Computed values

H$_3$PO$_4$-mediated Si–N bond scission by water at the Si(NH$_2$)$_2$-NH unit of the Si(NH$_2$)$_2$NH(SiH$_2$NH)$_3$ ring (silicon nitride cluster model, aqueous phase), 3 additional explicit water molecules, 1 M etchant, associative mechanism / r2SCAN-D4/SMD//B3LYP-D4 (remark: this method missed its lab check) / Gibbs free energy of TS7 relative to the free reactants at 25 °C (H transfer): -31.4 kJ mol⁻¹ / ΔG(INT7) vs. separated reactants (adduct, 25 °C): -31.0 kJ mol⁻¹ / Gibbs energy of the eighth transition state relative to the separated reactants (Si-N breaks, 25 °C): -14.5 kJ/mol / Gibbs free energy of the product complex relative to the separated reactants at 25 °C: -91.9 kJ mol⁻¹